First-principles data

## zinc-blende InP (F-43m), Au on In's site, charge +1, spin 3/2, about Td symmetry, nucleus: In with 4 P at 2.55 to 2.59 Å, 4.14 Å from the atom with the most spin, mean of 12 alike
r2SCAN on HSE06 geometries results
remark: the ground state is unsure; the isotropic part lacks core polarization; in a test radical the isotropic part was over 25% off the all-electron value
indium-115 isotropic HFC constant: -12.9 MHz
¹¹⁵In dipolar hyperfine coupling T (A∥ = A_iso + 2T): 2.70 MHz